Computed values

When tetragonal GeSnSTe (P4/mmm) (pressure: 4 GPa) is calculated with PET-MAD-S 1.6 (machine-learned potential), the V/N is 24.8 Å³ per atom.
When orthorhombic NiCoFeMn (Pmm2) (biaxially strained by -1.6% in the (001) plane) is calculated with DFT-PBEsol, the V/N is 10.1 Å³ per atom.
When tetragonal GeSb2Se4 (I-4m2) (pressure: 6 GPa) is calculated with PET-OMAD-S (machine-learned potential), the V/N is 23.2 Å³ per atom.
We ran SevenNet-l3i5 (machine-learned potential) on monoclinic NiPtCo2Si4 (Pm) (+2.4% [010] uniaxial strain) and found that its V/N is 12.8 Å³ per atom.